Calculated properties

rhombohedral InMg₂N (R-3m), (11-20) surface, film thickness 4.8 Å by PBEsol -> electron work function 4.11 eV
Pt2GeBi (Pbcm) by rev-vdW-DF2 -> density of electronic states g(E) within roughly 0.4 eV on either side of the Fermi level 0.454 states/eV per atom
rhombohedral MoVTaC₂ (R3m), (11-20) surface, film thickness 6.0 Å by optB88-vdW (remark: doubtful: it includes the strain energy of another functional's geometry) -> specific surface energy 3.29 J m-2
monoclinic ordered RbCl₀.₈I₀.₂ (C2/m) by PBEsol -> bulk modulus K 15 GPa
V5Cu (Cmmm), (010) surface, 12.0 Å film by PBEsol -> density of electronic states g(E) within roughly 0.2 eV on either side of the Fermi level 1.543 states/eV per atom
hexagonal Au₄PdSr (P-6m2), neutral Pd-on-Au antisite (8-fold site), pure-element reservoirs, 36-atom supercell by vdW-DF3-opt2 (remark: doubtful: it includes the strain energy of another functional's geometry) -> energy of formation -0.14 eV
tetragonal Ag₅Pt₄ (I4/mmm), (100) surface, film thickness 8.5 Å by r2SCAN+SOC -> density of electronic states g(E) within roughly 0.2 eV on either side of the Fermi level 0.665 states/eV per atom
Mg2Cd2SeTe3 (R3m), Bi substituting for Te (site 1 of 3), 1 in 12 by HSE03 (remark: doubtful: a missing or small moment may come from starting with too little spin, or none) -> total magnetic moment per cell 0.000 μB, largest local magnetic moment (spin contribution) 0.000 μB
tetragonal B₂CS (I-42d), (110) surface, film thickness 5.8 Å by r2SCAN+rVV10 -> specific surface energy 1.90 J m-2
tetragonal ordered Sn₀.₂₅Ge₀.₇₅ (I-42d), neutral Ge-site vacancy (next to 2 Ge and 2 Sn), calculated in a cell of 32 atoms by HISS -> density of electronic states g(E) within roughly 0.4 eV on either side of the Fermi level 0.141 states/eV per atom
tetragonal BiBa₄P (P4/mmm), neutral Bi-on-Ba antisite, calculated in a cell of 24 atoms by r2SCAN -> density of electronic states g(E) within roughly 0.4 eV on either side of the Fermi level 0.507 states/eV per atom
tetragonal Au₄Pd₂Ca (I4/mmm) by HSE06 -> density of electronic states g(E) within roughly 0.4 eV on either side of the Fermi level 0.250 states/eV per atom, isotropic shear modulus μ (Hill approximation) 31.01 GPa, E_Hill 85.35 GPa, elastic constant C11 152.2 GPa, elastic constant C12 119.1 GPa, elastic constant C13 75.78 GPa
tetragonal Ir₂TaScCa (I-4m2), (100) surface, film thickness 6.5 Å by MS-B86bl -> electron work function 3.61 eV
CaMg2Pd9 (P4/mmm), Au substituting for Pd (site 3 of 4), 1 in 18 by r2SCAN -> a-axis length 4.017 Å, unit-cell parameter c 11.88 Å, mean dopant–neighbour distance over the 12 closest atoms 2.805 Å, relative variation of the volume per atom 0.707 %
TaNb4VN6 (R3), neutral Ta vacancy, 48-atom cell, from the pure elements by PET-OMat-S (machine-learned potential) -> energy of formation 1.88 eV
tetragonal Pd₄Fe (I4/m), (110) surface, film thickness 12.9 Å by optPBE-vdW -> net magnetization 0.90 μ_B/atom
monoclinic Zn₂MgO₃ (Cc), F incorporated on the O sublattice (site 1 of 3), 1 of 18 replaced by r2SCAN -> a-axis length 5.600 Å, unit-cell edge length b 9.717 Å, unit-cell parameter c 5.618 Å, mean dopant–neighbour distance over the 4 closest atoms 2.164 Å, relative variation of the volume per atom 1.782 %
monoclinic Zn₅CdO₆ (Cm), neutral O-site vacancy (site 6 of 6), pure-element reservoirs, 24-atom supercell by HSE06 (remark: doubtful: it includes the strain energy of another functional's geometry) -> energy of formation 4.17 eV
tetragonal Ir₄BaSi₄ (I4/m), Al incorporated on the Si sublattice, 1 of 12 replaced by rev-vdW-DF2 (remark: doubtful: it includes the strain energy of another functional's geometry) -> energy of substitution 0.02 eV
cubic triiron aluminide (Fm-3m), Pt incorporated on the Fe sublattice (next to 4 Al and 4 Fe), doped with 8.33% platinum by r2SCAN -> density of electronic states g(E) within roughly 0.4 eV on either side of the Fermi level 0.654 states/eV per atom, near-E_F spin polarization -48.77 %, total magnetic moment per cell 27.57 μB, largest local magnetic moment (spin contribution) 2.735 μB
Sc3AuO6 (P-1), (100) surface, 12.7 Å film by LDA -> ionisation energy 5.93 eV
monoclinic Al₂GaB₂P₂N₃ (Cm) by PET-MAD-S 1.6 (machine-learned potential) -> atomic volume 11.4 Å^3/atom
tetragonal dititanium carbide (I4₁/amd), Ga incorporated on the Ti sublattice, 1 of 16 replaced by PBEsol -> a-axis length 6.034 Å, unit-cell parameter c 8.518 Å, mean dopant–neighbour distance over the 3 closest atoms 2.199 Å, relative variation of the volume per atom -0.747 %
ZnBaP, slab model of the (010) surface, around 12 Å in thickness, indices relative to the ordered structure's axes, outermost Zn exchanged for Cd by HSE06 -> ionisation energy 3.12 eV